| formula | space group | system | expt. | method | remark | result |
|---|---|---|---|---|---|---|
| Co5Pt | P2/m | (001) surface, 6.1 Å film | - | DFT-PBEsol | - | E_vac − EF 5.21 eV |
| Se (selenium) | Pbam | - | - | PBEsol+D3 | - | DOS within ~0.4 eV of EF 0.472 states/eV per atom |
| Zn4Se2STe | Pm | - | - | Stillinger-Weber (force field) | - | incompressibility 79 GPa |
| β-silicon nitride | - | (0001) facet, film 4.4 angstroms in thickness | Si3N4 (amorphous): electron affinity = 2 eV | DFT-PBEsol | - | conduction band minimum below the vacuum level 4.62 eV |
| HfMoCN | P3m1 | (11-20) surface, 5.9 Å film | - | DFT (LDA) | - | E_vac − EF 3.81 eV |
| Cd2BiSbGa2S8 | C2 | - | - | PBE+D4 | doubtful | CBM effective mass 0.52 m_0 |
| Ga2Al3Sb4As | R3m | (11-20) facet, film 4.3 angstroms in thickness | - | DFT-PBE | - | surface energy σ 0.41 J/m^2 |
| Ni2CuZn | Fm-3m | - | - | BLYP | - | DOS within ~0.4 eV of EF 0.469 states/eV per atom |
| GaAlN2 | R3m | - | - | DFT-PBE | doubtful: it includes the strain energy of another functional's geometry | ΔHf -0.83 eV/atom |
| FeCoO4 | P2/m | 2D sheet, 2L | - | optB88-vdW | - | DOS within ~0.2 eV of EF 0.643 states/eV per atom; degree of spin polarisation around EF -78.68 %; maximum site-projected spin moment 2.039 μB |
| ThIrGa | P31m | copper on the iridium site (CuIr) (next to 3 Ga and 6 Th), sublattice concentration 1/9 | - | DFT (r2SCAN) | - | cell parameter a 7.220 Å; cell length c 4.094 Å; mean distance between the dopant and its 9 nearest neighbours 2.949 Å; volume change per atom -0.031 % |
| Ba2TiSnO6 | P4/mmm | - | - | rigid-ion Morse (force field) | - | volume 13.4 Å³ per atom |